Calculated properties

MACE-MPA-0 (machine-learned potential) run on Ba2Lu2O5 (No. 123) finished: V/N = 17.6 Å3/atom
PBEsol+SOC run on Np (neptunium) (No. 229) finished: N(E) within ~0.2 eV of EF = 3.473 states/eV per atom, average Fermi velocity = 2.548 10⁵ m/s
HSE06+D3 run on CS2 (carbon disulfide) (No. 60) finished: crystal density = 1.390 g/cc, average nearest-neighbor distance = 1.542 Å, a-axis lattice constant = 6.092 Å, unit cell dimension b = 8.016 Å, lattice constant c = 7.451 Å, avg. 1NN shell distance (S site) = 1.542 Å; vs lab value: CS2 (Cmce): density = 1.554 g/cm³
PBEsol run on Zr4In2AlGa (Cmmm), +2% biaxial strain in the (001) plane finished: calculated bandgap energy = 0.00 eV